imidazole adsorbed on amorphous SiO2 with 4.1 Si-CH3 per nm² (associative (non-dissociative) adsorption at 0.69 nm⁻²) was studied in RPBE-D3//r2SCAN+rVV10 (remark: not checked against measurements; one small patch, and a learned potential made the glass), where its adsorbate binding energy E_b (more negative = stronger binding) equals -0.66 eV. Within PBEsol, Hf₀.₅Zr₀.₅O₂ with the monoclinic P21/c structure and 25% cationic substitution by Ti (0 GPa, Hf₁₂Zr₁₂Ti₈O₆₄ quasirandom supercell, single configuration) is found to have an orientationally averaged static dielectric constant, clamped cell of 23.4, a smallest principal static relative permittivity, strain-clamped of 17.9, an intermediate principal value of the clamped static dielectric tensor of 24.1 and a highest principal component of the static clamped-strain permittivity of 28.1. Within harmonic transition-state theory on optB88-vdW//rev-vdW-DF2, the reaction BH2N(CH3)2* → N(CH3)2* + BH2* on W(110) (remark: the same calculation in rev-vdW-DF2 missed its lab check on barriers; the barrier may be too low, as DFT didn't follow the whole path) is found to have a log10 of the rate constant of the forward reaction in s⁻¹ at 200 °C of 2.8, a log10 of the rate constant of the forward reaction in s⁻¹ at 300 °C of 4.8, a log10 of the rate constant of the forward reaction in s⁻¹ at 400 °C of 6.2, a log10 k_b (s⁻¹ per site, unit coverages) at 300 °C of 6.0 and a log10 of the fraction of gas-phase collisions with the surface that lead to reaction at 300 °C of 0.0. A Zn atom (bonded to 4 O at 1.90 to 2.12 Å; 3.5 Å into the amorphous InGaZnO4 from the interface) in a stack of Al₂O₃ on InGaZnO₄ (both amorphous) was studied in PBEsol ΔSCF on HSE06 geometries (remark: atoms' shifts narrowly missed their lab check; one small model of the interface), where its Zn 2p binding energy shift relative to the average inside the amorphous InGaZnO₄ equals -0.28 eV, its Zn 2p binding-energy shift in the initial-state approximation, referenced to the mean line inside the amorphous InGaZnO₄ layer equals -0.16 eV and its Zn 2p final-state shift vs. the mean BE inside the a-InGaZnO₄ layer equals -0.12 eV.